DFT results

When C substituting for Si near the interface of SiO2 on Si3N4 (1.8 Å into the amorphous SiO2 from interface 2, at a site bonded to 1 N + 3 O) is calculated with DFT (r2SCAN) (remark: one site in one model; shallow levels aren't counted; includes a wider rearrangement of the stack; its depth differs with its charge), the most stable defect charge state with the Fermi energy at the amorphous Si3N4 valence-band edge is 0.00 e and the stable charge q with the Fermi energy at the amorphous Si3N4 conduction-band edge is -2 e.